PET-MAD-S 1.6 (machine-learned potential) run on Ta4Nb2Mo [Cmmm] finished: bulk modulus = 173 GPa
r2SCAN meta-GGA run on TaNb₂Mo₅ [No. 139] finished: lattice constant a = 4.526 Å, lattice constant c = 12.81 Å
HSE06 hybrid DFT run on Ca3IrSn3 [C2/m] finished: calculated band gap = 0.00 eV
GGA-PBEsol run on WO₃ [No. 9] finished: shear modulus (Hill average) = 40.30 GPa, Young's modulus (Hill average) = 99.66 GPa, Poisson's ratio (Hill average) = 0.237, longitudinal speed of sound in a polycrystal = 4.108 km/s, transverse speed of sound in a polycrystal = 2.413 km/s, elastic Debye temperature = 331.1 K [experiment: WO3 (phase not stated): Debye temperature 380 K (1 to 55 K, calorimetric, heat capacity)]
GGA-PBEsol run on MoSi2-type Cr₂Al finished: density of states within about 0.4 eV of the Fermi level = 0.771 states/eV per atom
DFT-LDA run on Ga₂NP(110) surface [No. 26], t_film = 15.2 Å finished: electron affinity = 4.53 eV
rev-vdW-DF2 run on AgHS [Aem2], sheet, 1 layer finished: calculated smallest direct gap = 2.308 eV
r2SCAN meta-GGA run on Sn4Sb2Te5Se3 [P1] finished: mean distance from Te to its 4 nearest neighbours = 3.068 Å
r2SCAN meta-GGA run on Ga₂NAs(11-20) surface [No. 160], t_film = 7.2 Å finished: electron affinity = 4.35 eV
r2SCAN meta-GGA run on TiMoNi₂Al₄ [No. 25], neutral Mo-on-Ti antisite defect, supercell size: 32 atoms finished: mean outward shift of the defect site's first shell of neighbours = -0.001 Å, largest shift of a host atom = 0.214 Å
HSE06 hybrid DFT run on Ruddlesden-Popper Sr₃Fe₂O₆(101) surface [No. 139], t_film = 11.2 Å (remark: not the ground state) finished: largest spin moment on one atom = 4.006 μB
HSE06 hybrid DFT run on Ir₄Co, thin film exposing the (0001) face, slab thickness ca. 11 Å, Miller indices {111} in the underlying cubic lattice, Ru substitution at the outermost Ir positions (remark: doubtful) finished: work function = 5.20 eV
PET-OMAD-S (machine-learned potential) run on Sc₅AlN₆ [No. 65] finished: lowest optical phonon at the zone centre (negative if imaginary) = 62.63 cm⁻¹
GGA-PBEsol run on Li2CdGe [Fm-3m] finished: density of states within about 0.2 eV of the Fermi level = 0.328 states/eV per atom, mean Fermi velocity = 8.854 10⁵ m/s
r2SCAN meta-GGA run on Mo₂FeB₂ [No. 127], Ga at the B position, 1 in every 12 substituted finished: lattice constant a = 5.828 Å, lattice constant c = 3.178 Å, mean distance from the doped site to its nearest neighbour = 2.082 Å, change in volume per atom = 3.317 %
HSE12s run on alpha-MoB(100) surface, t_film = 7.8 Å finished: calculated band gap = 0.00 eV [experiment: bulk MoB (α, I41/amd): band gap 0 eV (metallic, no gap)]
HSE06 hybrid DFT run on Y₂PdAs₂(10-10) surface [No. 186], t_film = 3.7 Å (remark: doubtful: it includes the strain energy of another functional's geometry) finished: surface energy = 1.32 J/m²
TM run on Sc₃S₄ [No. 139] finished: density of states within about 0.4 eV of the Fermi level = 0.306 states/eV per atom
r2SCAN+D3(BJ)-ATM run on CsGaSe2 [C2/c], neutral Se vacancy, 32-atom cell finished: calculated widest gap near the Fermi level = 2.257 eV, calculated gap between filled and empty levels = 2.257 eV
r2SCAN meta-GGA run on Cu₃Se₂Cl₂ [No. 199] finished: volume = 22.1 Å³ per atom
GGA-PBEsol run on La₂Ni₄P₃(100) surface [No. 119], t_film = 3.9 Å finished: surface energy = 1.62 J/m²
BEEF-vdW run on BaSr3O4 [Pm-3m], As substituting for O (next to 6 Sr), 1 in 16 finished: substitution energy = 5.89 eV
GGA-PBEsol run on columbite TiO₂(110) surface, t_film = 3.5 Å finished: surface energy = 0.70 J/m² [experiment: TiO2 (rutile, P42/mnm): mean surface energy 2.2 J/m² (surface enthalpy)]
r2SCAN meta-GGA run on CaCu2O3 [Pmmn], Ni substituting for Ca, 1 in 8 (remark: doubtful: the cells may be in different spin or electronic states, so their differences needn't come from the stated change) finished: density of states within about 0.4 eV of the Fermi level = 0.187 states/eV per atom